DFT results

| compound | space group | case | method | result |
|---|---|---|---|---|
| SrIr5Zn7 | #5 | V_{Ir}^{0} (next to 4 Ir and 6 Zn), 26-site supercell, all Δμ = 0 relative to the elemental phases | r²SCAN | defect formation energy 1.28 eV |
| Ba2CaSnSe4 | P2/m | Br substituting for Se (next to 3 Ba, 1 Ca and 2 Sn), 1 in 16 | r²SCAN | lattice constant a 7.692 Å; lattice constant b 4.513 Å; lattice constant c 7.810 Å; mean distance from the doped site to its 6 nearest neighbours 3.321 Å; change in volume per atom 0.770 % |
| Li4Ca3Si2N6 | #12 | C_{N} (4-fold site), site fraction 1/12 | HISS | calculated gap between filled and empty levels 2.053 eV; net spin moment of the cell 1 μB; largest spin moment on one atom 0.444 μB |
| RbCu2Br3 | #63 | Se_{Br} (4-fold site), site fraction 1/12 | PBEsol | net spin moment of the cell 0.961 μB; largest spin moment on one atom 0.141 μB |
| LaZnAl | #12 | Zn_{Al}^{0}, supercell of 24 atoms | r²SCAN | mean outward shift of the defect site's first shell of neighbours -0.007 Å; largest shift of a host atom 0.044 Å |
| Ru2Rh | P-3m1 | (10-11) surface, 9.2 Å film | PBEsol | work function 4.98 eV |
| RuNiCuAl2(100) surface | #107 | 4.4 Å thick | PBEsol | surface energy 2.61 J/m2 |
| Na5AuCl4 | C2/m | - | PBEsol | energy of formation -1.44 eV/atom |
| MgNiGa | #189 | - | WC | density of states within about 0.4 eV of the Fermi level 0.488 states/eV per atom |
| Ga3AlP2Sb2 | #5 | Ga_{Sb}^{0}, supercell of 32 atoms | HSE06 | calculated widest gap near the Fermi level 0.796 eV; calculated gap between filled and empty levels 0.000 eV; largest spin moment on one atom 0.291 μB |
| epsilon-titanium monoxide | - | Pb_{Ti} (3-fold site), site fraction 1/18 | PBEsol+DMFT | largest lasting moment of a d shell in the paramagnet 0.083 μB; largest instantaneous moment of a d shell 1.501 μB |
| Na2CdSiSe4 | #121 | - | PET-OMAD-S (machine-learned potential) | shear modulus (Hill average) 12.93 GPa; Young's modulus (Hill average) 33.85 GPa; elastic constant C11 40.19 GPa; elastic constant C12 24.57 GPa; elastic constant C13 14.28 GPa; elastic constant C33 86.74 GPa |